BEEF-vdW predicts that the (100) Ag2 Au3 In2 surface [C2/m] (11.8 Å slab) has an E_vac − EF of 4.48 eV.

r²SCAN predicts that Zn_Cu in copper aluminate [I41/amd] (sublattice concentration 1/4) (remark: doubtful: it includes the strain energy of another functional's geometry) has an energy of substitution of -2.75 eV.

r2SCAN+rVV10 gives neutral V_Fe in Fe2 Ga1 O9 Sr3 [P-3m1] (pure-element reservoirs, 45-atom supercell) a formation energy E_f of 8.16 eV.

HSE gives the (11-20) Al4 In1 P3 Sb2 surface [R3m] (8.2 Å slab) an average nearest-neighbor distance ⟨dNN⟩ of 2.420 Å, a vertical distance between the film's topmost and bottommost nuclei of 7.283 Å and a shortest interatomic distance of 2.309 Å.

GGA-PBEsol gives K_Ba in Ba1 P1 Sb2 [C2/m] (sublattice concentration 1/8) an energy of substitution of 1.69 eV.

HSE gives neutral Cu_Co in Co2 Cu1 Ta1 [P4/mmm] (pure-element reservoirs, 32-atom supercell) (remark: doubtful: it includes the strain energy of another functional's geometry) a formation energy E_f of 0.90 eV.

vdW-DF predicts that the (010) Al1 As2 Ga2 N1 surface [Cm] (3.7 Å slab) has a conduction band minimum below the vacuum level of 3.33 eV.

DFT-LDA predicts that the (11-20) Au3 Pt1 surface [P-6m2] (7.0 Å slab) (remark: doubtful: it includes the strain energy of another functional's geometry) has an E_surf of 1.92 J/m^2.

r²SCAN predicts that Co2 Sn3 [P63/mmc] has a formation energy of 0.12 eV atom⁻¹.

EAM (force field) gives Co6 Fe4 Ni5 Pd1 [P1] a bulk modulus B0 of 157 GPa.

PET-OMat-S (machine-learned potential) gives In3Ga3P2As4 [Pm] a formation energy of -0.27 eV atom⁻¹.

HSE gives chalcopyrite MgSiP2 [I-42d] a unit-cell parameter a of 5.719 Å and a lattice parameter c of 10.18 Å. In experiments on it, a = 5.718 Å (chalcopyrite, 298 K).

r²SCAN predicts that the (001) surface of Rh2Ni3 [Immm] (19.2 Å film) has an E_surf of 2.23 J/m^2.

r2SCAN-L gives neutral v_N (5-fold site) in Ba2 N3 V1 [Cmcm] (36-atom simulation cell) (remark: doubtful: the moment doesn't fit the electron count, so bands are partly filled on this k-mesh) a net spin magnetic moment per cell of 0.828 μ_B and a largest local magnetic moment (spin contribution) of 0.174 μ_B.

TM gives neutral Sc_i in Ga1 N5 Sc2 Y2 [R-3m] (pure-element reservoirs, 30-atom supercell) (remark: doubtful: it includes the strain energy of another functional's geometry) a formation energy E_f of 1.81 eV.

GGA-PBEsol predicts that a slab cut parallel to the (010) plane of In6 Mg5 Sr1 (~7 Å slab cut parallel to {110} of the tetragonal parent structure, with Ga occupying the outermost In sites) (remark: doubtful) has a N(E) within ~0.2 eV of EF of 0.497 states/eV per atom.

HSE predicts that ScAlV2O8 [I-4m2] has a ρ of 3.828 g/cc, an average nearest-neighbor distance ⟨dNN⟩ of 1.747 Å, a unit-cell parameter a of 6.502 Å, a lattice parameter c of 6.193 Å, a mean bond length at the Sc site for 8-fold coordination of 2.239 Å and a mean bond length at the Al site for 8-fold coordination of 2.171 Å.

GGA-PBEsol gives Sb_Te (next to 5 Ba and 1 Ca) in Ba3 Ca1 Te4 [Cmmm] (sublattice concentration 1/16) an energy of substitution of 2.46 eV.

HISS predicts that a neutral C interstitial in TiCuAl6 [Cmmm] (32-atom cell) has a N(E) within ~0.4 eV of EF of 0.272 states/eV per atom.

DFT-LDA predicts that Zr2WMo3 [R-3m] has a N(E) within ~0.4 eV of EF of 0.610 states/eV per atom.

r²SCAN gives Pt_Pd (site 3 of 4) in Ca2 Pd9 Zr1 [P4/mmm] (sublattice concentration 1/18) a N(E) within ~0.4 eV of EF of 0.593 states/eV per atom.

mBEEF predicts that BaSi2 [P6/mmm] has a N(E) within ~0.4 eV of EF of 0.508 states/eV per atom.

GGA-PBEsol gives Ca1 O3 Sr2 [Fddd] a formation energy of -2.89 eV atom⁻¹.

MACE-MPA-0+D3(BJ) (machine-learned potential) gives AlIn2Si3C3N3 [P31m] a formation energy of -0.40 eV atom⁻¹.

optB88-vdW gives the (100) Cd4 Hg1 Se1 Te4 surface [Imm2] (9.1 Å slab) a conduction band minimum below the vacuum level of 4.21 eV.

r2SCAN+SOC gives the (0001) Ga2 Mg1 surface [P63/mmc] (6.8 Å slab) (remark: doubtful: the cells may differ in a second way, such as a distortion that only some of them made, so their differences needn't come from the stated change) a N(E) within ~0.2 eV of EF of 0.354 states/eV per atom.

GGA-PBEsol gives the (110) Cd1 S3 Zn2 surface [Cmc21] (11.7 Å slab) an E_surf of 0.45 J/m^2.

HSE gives neutral In_Ir in In3 Ir2 Mg3 Rh1 [P-62m] (27-atom simulation cell) a N(E) within ~0.4 eV of EF of 0.360 states/eV per atom.

PET-OMat-S (machine-learned potential) predicts that Pb_Rh in K1 Rh1 Te2 [R-3m] (sublattice concentration 1/7) has an energy of substitution of 0.65 eV.

HSE predicts that N3 Nb1 Ti1 Zr1 [C2/c] has a N(E) within ~0.4 eV of EF of 0.332 states/eV per atom.

r²SCAN predicts that the (100) surface of CaNiRuGe2 [I-4m2] (4.0 Å film) has an average nearest-neighbor distance ⟨dNN⟩ of 2.440 Å, a vertical distance between the film's topmost and bottommost nuclei of 2.591 Å and a shortest interatomic distance of 2.293 Å.

N12-SX predicts that an isolated sheet of Cl1 I2 In1 Pb1 [Cmcm] (1 monolayer) has a computed direct gap Eg,dir of 3.257 eV.